## Ho₂AlSi₂ in Immm
r2SCAN, with a core hole results
site-averaged aluminum 2p3/2 XPS binding energy calculated with a core hole: 72.36 eV
span of 2p3/2 XPS binding energies over all aluminum sites: 0.00 eV

## Li₅Ir₂AlSi₂ in R3̄m, element: Al
r2SCAN, with a core hole results
site-averaged aluminum 2p3/2 XPS binding energy calculated with a core hole: 73.00 eV
span of 2p3/2 XPS binding energies over all aluminum sites: 0.00 eV